α-gallium(III) nitride, defect pair of substitutional Fe on the Ga site and substitutional Ge on the Ga site, charge +1, spin 5/2, about Cs symmetry, nucleus: Ga with 4 N at 1.94 to 1.95 Å, 3.18 Å from the atom with the most spin, mean of 2 alike; PBEsol on HSE06 geometries (remark: the sign means little, as η is near 1); quadrupole coupling eQVzz/h of ⁶⁹Ga 4.05 MHz